Computed values

1. the gas-phase reaction HfI4 + SiH3OH → Hf(OSiH3)I3 + HI, second reactant: a molecular model of a lone silanol, in its smallest model; surface modeled: silica: ωB97X-D3(BJ) Hf-I distance (reacting bond in the first reactant) 2.64 Å, Hf-I Mayer bond order (reacting bond in the first reactant) 1.26, Hirshfeld charge on the Hf in the first reactant 0.39 e, H-O distance (reacting bond in the second reactant) 0.96 Å, H-O Mayer bond order (reacting bond in the second reactant) 0.94
2. activated complex in the gas-phase conversion of HfI₄ and Si(OOH)(OSiH₃)₃ into Hf(OOSi(OSiH₃)₃)I3 and HI, singlet path; second reactant: a molecular model of a hydroperoxide; surface modeled: silica: ωB97X-D3(BJ) (remark: another of the model's groups binds in the highest saddle, which may lie too low) Hf-I distance (breaking bond) 3.06 Å, Hf-I Mayer bond order (breaking bond) 0.44, H-O distance (breaking bond) 1.50 Å, H-O Mayer bond order (breaking bond) 0.19, Hf-O distance (forming bond) 2.14 Å, Hf-O Mayer bond order (forming bond) 0.56
3. reactant complex (RC) for HfI₄ + SiCl(OSiH₃)₃ → HfClI₃ + SiI(OSiH₃)₃ in the gas phase, singlet; second reactant: a molecular model of a chloride; surface modeled: silica: ωB97X-D3(BJ) Hf-I distance (bond that the reaction breaks) 2.74 Å, Hf-I Mayer bond order (bond that the reaction breaks) 1.09, Si-Cl distance (bond that the reaction breaks) 2.06 Å, Si-Cl Mayer bond order (bond that the reaction breaks) 1.04, Hf-Cl distance (bond that the reaction forms) 2.83 Å, Hf-Cl Mayer bond order (bond that the reaction forms) 0.30
4. the gas-phase reaction HfI4 + cyclo[OSiH2OSiH2] → Hf(OSiH2OSiH2I)I3, second reactant: a molecular model of a siloxane ring of two Si; surface modeled: silica: ωB97X-D3(BJ) Hf-I distance (reacting bond in the first reactant) 2.64 Å, Hf-I Mayer bond order (reacting bond in the first reactant) 1.26, Hirshfeld charge on the Hf in the first reactant 0.39 e, Si-O distance (reacting bond in the second reactant) 1.68 Å, Si-O Mayer bond order (reacting bond in the second reactant) 1.06, Hirshfeld charge on the Si at the reaction site in the second reactant 0.5 e
5. reactant complex (RC) for HfI₄ + Si(OCH₃)(OSiH₃)₃ → Hf(CH₃O)I₃ + SiI(OSiH₃)₃ in the gas phase, singlet; second reactant: a molecular model of a methoxy group; surface modeled: silica: ωB97X-D3(BJ) Hf-I distance (bond that the reaction breaks) 2.76 Å, Hf-I Mayer bond order (bond that the reaction breaks) 1.07, Si-O distance (bond that the reaction breaks) 1.66 Å, Si-O Mayer bond order (bond that the reaction breaks) 0.99, Hf-O distance (bond that the reaction forms) 2.28 Å, Hf-O Mayer bond order (bond that the reaction forms) 0.33
6. the reactant complex of the gas-phase reaction HfI4 + Si(OOH)(OSiH3)3 → Hf(OOSi(OSiH3)3)I3 + HI, singlet; second reactant: a molecular model of a hydroperoxide; surface modeled: silica: ωB97X-D3(BJ) Hf-I distance (bond that the reaction breaks) 2.79 Å, Hf-I Mayer bond order (bond that the reaction breaks) 0.96, H-O distance (bond that the reaction breaks) 0.99 Å, H-O Mayer bond order (bond that the reaction breaks) 0.89, Hf-O distance (bond that the reaction forms) 3.34 Å, Hf-O Mayer bond order (bond that the reaction forms) 0.03
7. gaseous HfI4, name: hafnium tetraiodide: ωB97X-D3(BJ) Hf-I distance (center to ligand) 2.639 Å, smallest I-Hf-I angle 109 degrees, largest I-Hf-I angle 110 degrees
8. transition state of the gas-phase reaction HfI4 + cyclo[NHSiH2NHSiH2] → Hf(cyclo[NSiH2NHSiH2])I3 + HI, singlet path; second reactant: a molecular model of a silazane ring of two Si; surface modeled: silicon nitride: ωB97X-D3(BJ) Hf-I distance (breaking bond) 3.21 Å, Hf-I Mayer bond order (breaking bond) 0.37, H-N distance (breaking bond) 1.70 Å, H-N Mayer bond order (breaking bond) 0.10, Hf-N distance (forming bond) 2.02 Å, Hf-N Mayer bond order (forming bond) 1.01
9. gas-phase reaction HfI4 + cyclo[NHSiH2NHSiH2] → Hf(cyclo[NSiH2NHSiH2])I3 + HI, second reactant: a molecular model of a silazane ring of two Si; surface modeled: silicon nitride: ωB97X-D3(BJ) Hf-I distance (reacting bond in the first reactant) 2.64 Å, Hf-I Mayer bond order (reacting bond in the first reactant) 1.26, Hirshfeld charge on the Hf in the first reactant 0.39 e